Computed values

ZrBe2 (space group P6/mmm) was studied in r²SCAN, where its formation energy equals -0.19 eV/atom.
Within r²SCAN, Li5PaSe5 (space group C2/m, no. 12) is found to have a formation energy of -1.46 eV/atom.
Sr5Zn6 (space group Cmmm) was studied in r²SCAN, where its formation energy equals -0.21 eV/atom.
Within r²SCAN, CaIr2GaGe (space group P4/nmm, no. 129) is found to have a formation energy of -0.73 eV/atom.
Within r²SCAN, ScHf2Zr8 (space group P-1, no. 2) is found to have a formation energy of 0.09 eV/atom.
Ca2NiAl3 (space group P63/mmc, no. 194) was studied in r²SCAN, where its formation energy equals -0.39 eV/atom.
RbNaAgF6 (space group C2, no. 5) was studied in r²SCAN, where its formation energy equals -1.95 eV/atom.
Within r²SCAN, La8Rh5Cu (space group I-4, no. 82) is found to have a formation energy of -0.64 eV/atom.
La3NiZn3 (space group Imm2, no. 44) was studied in r²SCAN, where its formation energy equals -0.32 eV/atom.
Within r2SCAN+rVV10, Na2LaPuSe4 (space group P2/m) is found to have a formation energy of -1.89 eV/atom.
Within r2SCAN+U+rVV10, RbCaMnI5 (space group C2/c, no. 15) is found to have a formation energy of -1.40 eV/atom.
GaZrS (space group P4/nmm, no. 129) was studied in r²SCAN, where its formation energy equals -1.24 eV/atom.
TiRh4Ga3 (space group P4/mmm, no. 123) was studied in r²SCAN, where its formation energy equals -0.83 eV/atom.
Within r2SCAN+rVV10, C20H31N8O11V3Zn2 (space group P1) is found to have a formation energy of -0.57 eV/atom.
La8Ga2Bi (space group C2/m) was studied in r²SCAN, where its formation energy equals -0.46 eV/atom.
Er3Pt4 (space group R-3) was studied in r²SCAN, where its formation energy equals -1.38 eV/atom.
Within r2SCAN+rVV10, Pr(NO3)(OH)2 (space group P21, no. 4) is found to have a formation energy of -1.65 eV/atom.
Ba10Y5Cu15O32 (space group P-1, no. 2) was studied in r2SCAN+U, where its formation energy equals -2.15 eV/atom.
BaSrSb4 (space group Pm, no. 6) was studied in r2SCAN+rVV10, where its formation energy equals -0.86 eV/atom.
La4SbTe3 (space group Cmmm, no. 65) was studied in r2SCAN+rVV10, where its formation energy equals -1.79 eV/atom.
BaSrAuGe2Si (space group Fmmm, no. 69) was studied in r²SCAN, where its formation energy equals -0.69 eV/atom.
Within r²SCAN, RbC4N5 (space group P21/c) is found to have a formation energy of 0.14 eV/atom.
Within r2SCAN+rVV10, Tl2TaBr4Cl2 (space group C2/m) is found to have a formation energy of -1.17 eV/atom.
TbAl (space group Pbcm, no. 57) was studied in r²SCAN, where its formation energy equals -0.49 eV/atom.